Calculated properties

When an ordered monolayer of the aminosilane C10H17NSi (O-H* + R-SiMe2(NMe2) → O-SiMe2R* + HNMe2, R = phenyl) on 4H-SiC(0001):OH, with a 1:1 ratio of OH to top-layer Si atoms (molecules packed at 2.44 per nm², 1 to a cell) is calculated with rev-vdW-DF2 (remark: on the hexagonally stacked one of this polytype's two terraces), the mean number of bonds to the surface is 1 per molecule and the bond length from the molecule's Si to the surface's O is 1.69 Å.
When a Ga vacancy near the interface of SiO2 on polar GaN (1.2 Å inside GaN from its N-polar (000-1) interface with SiO2 (interface 2), bonded to 4 N) is calculated with HISS (remark: one site in one model; the defect moves or rebonds away from this site; not converged with the cell's size; an unsure charge correction; the same calculation in HSE06 missed its lab check), the effective correlation energy U (charge -2) is 0.23 eV.
We ran TASK on r2SCAN geometries on InSb (F-43m) with O on 1.56% of the Sb sites (2.3×10²⁰ cm⁻³) (periodic array of neutral dopants, at the undoped r2SCAN+rVV10 lattice, no spin-orbit coupling) (remark: not checked against measurements; one dopant per cell can't show mixed charge states) and found that its number of free carriers per dopant in the host's bands is 0.00.
When an In atom (neighbours O at 2.06, 2.09, 2.14, 2.16 and 2.40 Å; nearest metal Zn at 3.26 Å; 3.02 Å from the defect) at interstitial H (charge +1; as a hydroxyl; nearest metals Zn at 2.6 Å, In at 2.7 Å, In at 3.0 Å, In at 3.0 Å and In at 3.0 Å) in amorphous indium gallium zinc oxide with an atomic ratio of In:Ga:Zn = 2:1:1 is calculated with LAK on r2SCAN geometries (remark: such values missed their lab check, which had only other elements; a learned potential made the glass; includes a lasting rearrangement of the glass), the quadrupole coupling C_Q of ¹¹⁵In is 168 MHz and the field-gradient asymmetry η is 0.35.
We ran r2SCAN+rVV10 on a Cl atom (bonded to Si, and to Ga of the surface) of intact adsorbed SiMe3Cl on bare β-Ga2O3 (010) surface (surface coverage 0.73 nm⁻²) (remark: the surface is metastable, as it has a lower form; at best metastable, as a reacted form is lower) and found that its bond length Cl-Si is 2.16 Å, its bond length Cl-Ga (to the surface) is 2.43 Å and its height above the adsorbate-free surface's top heavy atom is 2.0 Å.
When Cu(P(CH3)3)Cp adsorbed on Al-terminated θ-CuAl2(001) precovered with 21.9 Cu per nm² (cell cross-section 1.83 nm^2) is calculated with rev-vdW-DF2 (remark: this method missed its lab check on clean surfaces; the layer has a lower arrangement that the search missed; the layer is metastable), the formation energy (against Cu(P(CH3)3)Cp(g)) is -2.63 eV and the change in adsorption energy from the clean surface (positive if weaker) is -0.86 eV.
When a substitutional fluorine impurity (F_O) in an amorphous oxide of In and Zn in the atomic ratio 2:1 (charge +1, as a fluoride ion, with F bonded to Zn at 2.05 Å, In at 2.17 Å, Zn at 2.18 Å, In at 2.57 Å) is calculated with DFT-r2SCAN (remark: a learned potential made the glass), the highest harmonic wavenumber of the defect's atoms, with the host held is 388 cm-1 and the Bader charge of that F is -0.80 e.
When the reaction SiH3(g) + H* → SiH4(g) (abstraction by a radical) at a surface C atom on H-covered diamond(110) (1.07 nm² cell) is calculated with transition-state theory on r2SCAN+rVV10 (remark: this method missed its lab check on barriers), the log10 of the rate of crossing the barrier in s⁻¹ (from the gas at 1 Torr, per free site, 700 °C) is 3.1, the log10 of the rate of crossing the barrier in s⁻¹ (from the gas at 1 Torr, per free site, 900 °C) is 3.4 and the log10 of the rate of crossing the barrier in s⁻¹ (from the gas at 1 Torr, per free site, 1100 °C) is 3.7.
When bilayer CaBr2 with CdI2-type layers in parallel AbC AbC registry (stacking sequence read from the bottom up, capital letters denote anions) is calculated with HSE06 on r2SCAN+rVV10 geometries (remark: not checked against measurements), the calculated band gap is 6.11 eV.
We ran harmonic transition-state theory on r2SCAN+rVV10//rev-vdW-DF2 on the reaction Al(N(CH3)2)2(hfac)* → Al(N(CH3)2)2* + hfac* on Al/Cu-terminated η2-CuAl(001) (axes b < c < a) (hfac: hexafluoroacetylacetonate) (remark: the same calculation in rev-vdW-DF2 missed its lab check on barriers; the barrier may be too low, as DFT didn't follow the whole path) and found that its log10 of the forward rate constant in s⁻¹ (200 °C) is 2.3, its log10 of the forward rate constant in s⁻¹ (300 °C) is 4.1, its log10 of the forward rate constant in s⁻¹ (400 °C) is 5.4, its log10 of the backward rate constant in s⁻¹ (300 °C, per site at unit coverages) is 6.8 and its log10 of the reaction probability per collision from the gas (300 °C) is 0.0.
When Si at the Σ5 (001) twist grain boundary in fcc Cu (1.56 solute atoms per nm²) is calculated with RPBE (remark: the same calculation in r2SCAN missed its lab check), the segregation energy from its most stable site in bulk Cu (negative if bound) (most stable site) is -0.14 eV.
When the reaction SiH3Cl* → SiH3* + Cl* on Si-terminated MnP-type RhSi(011) (axes b < a < c) precovered with 4.4 PF3 per nm² (cell cross-section 1.58 nm^2) is calculated with r2SCAN+rVV10//rev-vdW-DF2 (remark: not checked against measurements; an adsorbed state may be short-lived), the reaction energy (each species adsorbed separately) is -0.69 eV.
We ran r2SCAN+rVV10 on a neutral Zn atom on In's site in clean InSb(110) surface (periodic surface cell, 1.80 nm²) and found that its mean length of the Zn atom's bonds to the host (in the top atomic layer) is 2.62 Å, its mean length of the Zn atom's bonds to the host (in the second atomic layer) is 2.67 Å, its mean length of the Zn atom's bonds to the host (in the third atomic layer) is 2.65 Å, its mean length of the Zn atom's bonds to the host (in the fourth atomic layer) is 2.65 Å and its mean length of the Zn atom's bonds to the host (in the sixth atomic layer) is 2.65 Å.
When Ta(NMe2)5 adsorbed on Ge(100)-(2×1), with one OH and one H on each dimer, and every OH on the same side of the row (coverage 0.78 per nm², intact) is calculated with r2SCAN+rVV10 (remark: at best metastable, as a reacted form is lower in r2SCAN+rVV10), the net Bader charge on the adsorbate is 0.04 e and the vacuum level shift on adsorption is -0.21 eV.
When a Cu substitutional on B in cubic BN (net magnetization 2 μB (q = 0), 1 μB (q = -1), metastable geometry for q = 0) is calculated with DFT-r2SCAN, the mass-weighted displacement ΔQ between the charge states (0/-1) is 0.76 amu^½ Å and the largest displacement of an atom between the charge states (0/-1) is 0.07 Å.
We ran PBEsol on HSE06 geometries on an interstitial H atom adjacent to a Ti substitutional on Hf in polar orthorhombic HfO2 (#29) (charge -3, spin 1, about C1 symmetry, nucleus: O with 3 Hf at 2.11 to 2.18 Å and 1 Ti at 2.18 Å, 2.18 Å from the atom with the most spin) (remark: the electron may be partly the host's own) and found that its isotropic ¹⁷O hyperfine coupling a is 2.56 MHz, its axial ¹⁷O hyperfine coupling b (A∥ = a + 2b) is 0.71 MHz, its quadrupole coupling eQVzz/h of ¹⁷O is -1.19 MHz and its net spin on the atom (in its Voronoi cell) is 0.032 electrons.